Computed values

Q: What does DFT (PBE) give for AuGaBi (space group P4/nmm, No. 129)?
A: The heat of formation is -0.10 eV per atom.

Q: What does HSE06+D3 give for TlO (space group R-3m, No. 166)?
A: The heat of formation is -0.57 eV per atom.

Q: What does DFT (r2SCAN) give for delafossite PrCuO2?
A: The heat of formation is -2.42 eV per atom.

Task: estimate the r²SCAN0 result for BeCO3 (space group C2221).
Answer: heat of formation -1.99 eV per atom
In experiments on BeCO3 (phase not stated), the formation enthalpy is -1025.1 kJ/mol (298.15 K).

Task: estimate the DFT (PBE) result for Cs2AgI3 (space group Cmc21).
Answer: heat of formation -1.12 eV per atom

Task: estimate the r²SCAN+U result for FeScF6 (space group R-3, No. 148).
Answer: heat of formation -3.45 eV per atom

Q: What does DFT (PBEsol) give for TlCo2Te2 (space group I4/mmm, No. 139)?
A: The heat of formation is -0.05 eV per atom.

Task: estimate the DFT (PBE) result for Rb3AuTe2 (space group R-3c, No. 167).
Answer: heat of formation -0.89 eV per atom

Task: estimate the DFT (r2SCAN) result for Lu2IrIn8 (space group P4/mmm, No. 123) (spin-unpolarized).
Answer: heat of formation -0.42 eV per atom

Q: What does r²SCANh give for Na3LiSn2O6 (space group C2/m, No. 12)?
A: The heat of formation is -1.96 eV per atom.

Q: What does DFT (r2SCAN) give for TaCoOsGe (space group F-43m)?
A: The heat of formation is -0.20 eV per atom.

Q: What does DFT (r2SCAN) give for RbCr3O6 (space group C2/m, No. 12)?
A: The heat of formation is -2.24 eV per atom.